With PET-OMat-S+D3(BJ) (machine-learned potential), we obtain for a neutral Se vacancy in CuHg2GaSe4 (I-42m) (32-atom cell, from the pure elements) a formation energy of 1.76 eV.

With SevenNet-l3i5 (machine-learned potential), we obtain for tetragonal LaNbPO (P4/nmm) a shear modulus (Hill average) of 35.03 GPa, a Young's modulus (Hill average) of 90.82 GPa, an elastic constant C11 of 134.2 GPa, an elastic constant C12 of 73.97 GPa, an elastic constant C13 of 40.60 GPa and an elastic constant C33 of 105.4 GPa.

With DFT (r2SCAN), we obtain for monoclinic GdP₅ (P2₁/m) a calculated band gap of 0.22 eV.

With DFT (PBEsol), we obtain for the (110) surface of TaPt2 (I4/mmm) (7.2 Å film) a work function of 4.93 eV.